Calculated properties

Sc3Cu4Ge4 (space group Immm), spin-orbit: if heavy
functional: phonons alone in r2SCAN, at 300 K
phonon-limited electrical resistivity at 300 K: 19.78 μΩ·cm
electron MFP at 300 K (r²SCAN, incl. SOC correction if any): 16.1 nm

ZrNb2C2 (space group R-3m), spin-orbit: if heavy
functional: phonons alone in r2SCAN, at 300 K
phonon-limited electrical resistivity at 300 K: 18.14 μΩ·cm
electron MFP at 300 K (r²SCAN, incl. SOC correction if any): 12.9 nm